Simulation summary

Task: estimate the DD-RSH-CAM result for zinc-blende BeSe (+1.6% biaxial (110) strain at constant perpendicular cell length).
Answer: calculated smallest direct gap 5.475 eV
In experiments on unstrained BeSe (zincblende, F-43m), the smallest direct gap is 5.5 eV (direct gap at zone centre).

Task: estimate the MACE-MPA-0 (machine-learned potential) result for SrPd2GeP (I4mm) (remark: without LO-TO splitting).
Answer: top optical phonon 208 cm⁻¹

Q: What does r2SCAN meta-GGA give for Zr2Ni4ZnAl (P-3m1)?
A: The density of states within about 0.2 eV of the Fermi level is 0.675 states/eV per atom.

Q: What does DFT-LDA give for half-Heusler HfIrSb (F-43m) (remark: without LO-TO splitting)?
A: The top optical phonon is 188 cm⁻¹.